First-principles data

NbCo2B2 in I4/mmm / DFT-r2SCAN / Nb 4d electron count per atom (filled states): 4.0 / DOS-weighted average of E − EF over occupied Nb 4d states: -3.48 eV / Co 3d electron count per atom (filled states): 7.8 / DOS-weighted average of E − EF over occupied Co 3d states: -2.31 eV / B 2p electron count per atom (filled states): 2.7 / DOS-weighted average of E − EF over occupied B 2p states: -4.31 eV